First-principles data

According to HSE06, Au3Ni5 in I-4m2 has a magnetic moment of 0.58 μB/atom.